Simulation summary

| Compound | Space group | Case | Theory | Remark | Result |
|---|---|---|---|---|---|
| the aqueous reaction H2O2 + SiH(GeH3)2(SiH3) → H2O + SiH(GeH3)2(OSiH3) | - | undissociated molecules at 1 mol/L in pure water, no explicit solvent | DLPNO-CCSD(T)/CBS//B3LYP-D4 plus ωB97M-V/SMD solvation | checked against only a few measurements | Gibbs energy of reaction at 25 °C -489.6 kJ/mol |
| bare Au(111) surface | - | ordered monolayer of the thiol C12H10S (R-SH → RS* + ½ H2, R = biphenyl-4-yl), 3.92 molecules per square nanometre, with 2 in the computational cell | optB88-vdW on rev-vdW-DF2 geometries | not checked against measurements; without the metal adatoms that real thiolates bind; without the herringbone reconstruction | reaction energy per molecule (from the uncoated surface and the gas, negative if favourable) -1.38 eV |
| AuAl2 | Fm-3m | F trapped at a vacancy of Au, F next to 2 Al | DFT (r2SCAN) | - | shortest F-Al distance 1.84 Å; distance of F from the nearest ideal Au site (a vacated one) 1.38 Å |
| ZrO2:(Sc,F) in the polar Pca2₁ phase, 3.12% cation-site Sc and 1.56% anion-site F | - | zero external stress, single Zr31ScO63F SQS cell, concerted ferroelectric switching via tetragonal geometry | DFT-PBEsol | the same calculation in r2SCAN+rVV10 missed its lab check; real films switch at far lower fields | intrinsic coercive field from the path's steepest slope (forward) 11.1 MV/cm; intrinsic coercive field from the path's steepest slope (backward) 10.4 MV/cm |